Computed values

Within EAM (force field), L11 AgPt is found to have a cell volume per atom of 15.3 Å³ per atom.
Ca6SiGeO2 [Imm2] was studied in SCAN (remark: doubtful: the gap is so narrow that the bands may be inverted), where its harmonic mean of the directional hole effective masses equals 0.086 m_e.
CaCrMnP2 [I-4m2] (-1.5% biaxial strain in the (100) plane) was studied in PET-OMat-S (machine-learned potential) (remark: without LO-TO splitting), where its ω_max(Γ) equals 404 cm⁻¹.
tetragonal Ag₂KO₄V [No. 121] was studied in HSE06, where its calculated Eg (direct) equals 3.131 eV.
Within OFR2, face-centered cubic gold (ε_[001] = -3%, uniaxial) is found to have a (ρλ)_ab of 8.318 10⁻¹⁶ Ω m² and a ρ0λ along c of 8.552 10⁻¹⁶ Ω m².
Within PBEsol, orthorhombic Cs₂K₃NaRb₂S₄ [No. 42] is found to have an average electron effective mass of 0.30 m_e.
Within r2SCAN, monoclinic C₃Ti₂W₂ [No. 12] is found to have a formation energy per atom of -0.63 eV atom⁻¹.
Within r2SCAN, zinc blende GeSi [No. 216] (biaxially strained by +1.2% in the (110) plane) is found to have a strain energy per atom of 3.599 meV per atom and an average in-plane normal stress (+ tensile, − compressive) of 2.320 GPa.
orthorhombic At₃Lu [No. 63] was studied in PET-MAD-S 1.6+D3(BJ) (machine-learned potential), where its K0 equals 17 GPa.
Within MACE-MPA-0 (machine-learned potential), rhombohedral MoTa₄ [No. 166] is found to have a single-crystal elastic constant C44 of 64.11 GPa, a polycrystalline Poisson's ratio ν (Hill average) of 0.386, a longitudinal sound velocity vl (polycrystalline) of 4.390 km/s, a vt (polycrystal) of 1.889 km/s and a Debye temperature from elastic constants of 244.1 K.
orthorhombic AuPtRuV [No. 47] (biaxially strained by +1.5% in the (100) plane) was studied in r2SCAN (remark: doubtful), where its cell volume per atom equals 15.1 Å³ per atom.
Within r2SCAN+rVV10, VHf2S3Se3 [P3m1] is found to have a cell volume per atom of 22.3 Å³ per atom.